Simulation summary

According to DFT (r2SCAN), PdAu6In (space group Amm2) has a worst-axis ρ0λ of 12.9 ×10⁻¹⁶ Ω m².
At the DFT (r2SCAN) level, CaPt3Sn2 (space group P6/mmm) shows a worst-axis ρ0λ of 21.0 ×10⁻¹⁶ Ω m².
At the DFT (r2SCAN) level, TiW (space group Amm2) shows a worst-axis ρ0λ of 11.9 ×10⁻¹⁶ Ω m².
According to DFT (r2SCAN), Zr5Pb3Se (space group P6_3/mcm) has a worst-axis ρ0λ of 47.0 ×10⁻¹⁶ Ω m².
At the DFT (r2SCAN) level, Mg6IrZn12 (space group R-3) shows a worst-axis ρ0λ of 18.8 ×10⁻¹⁶ Ω m².
At the DFT (r2SCAN) level, AgZn3Al2 (space group Pmc2_1) shows a worst-axis ρ0λ of 18.8 ×10⁻¹⁶ Ω m².
According to DFT (r2SCAN), MgNiRh4Al2 (space group P4/mmm) has a worst-axis ρ0λ of 22.6 ×10⁻¹⁶ Ω m² and a spin polarisation of the current of 46 %.
At the DFT (r2SCAN) level, Pd8Ga2Al (space group Immm) shows a worst-axis ρ0λ of 18.4 ×10⁻¹⁶ Ω m².
At the DFT (r2SCAN) level, RhSn (space group P6_3/mmc) shows a worst-axis ρ0λ of 23.6 ×10⁻¹⁶ Ω m².
At the DFT (r2SCAN) level, Ca2NiPt3Sb4 (space group P-4m2) shows a worst-axis ρ0λ of 25.8 ×10⁻¹⁶ Ω m².
According to DFT (r2SCAN), Ti3W (space group Cmcm) has a worst-axis ρ0λ of 12.3 ×10⁻¹⁶ Ω m².
According to DFT (r2SCAN), NbV7Mo4 (space group P-1) has a worst-axis ρ0λ of 9.85 ×10⁻¹⁶ Ω m².
At the r2SCAN+rVV10 level, Sr3Mg2Sb4 (space group C2/m) shows a worst-axis ρ0λ of 896 ×10⁻¹⁶ Ω m².
According to DFT (r2SCAN), SrAuSn (space group P-6m2) has a worst-axis ρ0λ of 33.2 ×10⁻¹⁶ Ω m².
At the DFT (r2SCAN) level, ScRh2Sn (space group P4/mmm) shows a worst-axis ρ0λ of 25.7 ×10⁻¹⁶ Ω m².
At the DFT (r2SCAN) level, Sr2AgIn6 (space group P-3m1) shows a worst-axis ρ0λ of 19.7 ×10⁻¹⁶ Ω m².